* CuAl6Si2 [P-62m]: MACE-MPA-0 (machine-learned potential) bulk modulus 88 GPa
* AgCdNaS₂ [P3m1, no. 156]: PBE0-1/3 calculated band gap 2.22 eV
* BiLaNa₂S₃Te [Pm, no. 6], ε = +1% along [001], all other strain components zero: DFT-r2SCAN static dielectric constant 27.3
* Mn₃V₂ [I4/mmm, no. 139]: DFT-HSE06 (remark: doubtful: a missing or small moment may come from starting with too little spin, or none) lowest optical phonon at the zone centre (negative if imaginary) 173.9 cm⁻¹
* AlCaMgZn [F4̄3m, no. 216], pressurized to 3 GPa: DFT-PBEsol volume 19.4 Å³ per atom
* GaInS₂ [I4/mcm, no. 140]: DFT-r2SCAN lowest optical phonon at the zone centre (negative if imaginary) 46.99 cm⁻¹
* AlNbPd [I4mm, no. 107]: SevenNet-l3i5 (machine-learned potential) elastic constant C44 67.95 GPa, Poisson's ratio (Hill average) 0.399, longitudinal speed of sound in a polycrystal 5.279 km/s, transverse speed of sound in a polycrystal 2.164 km/s, elastic Debye temperature 289.3 K
* AsBi₂Sb₅Ti₄ [Amm2, no. 38], -1.2% isotropic strain within the (010) plane: PET-OMat-S (machine-learned potential) energy relative to the unstrained cell 3.743 meV/atom, mean in-plane stress, positive in tension -2.375 GPa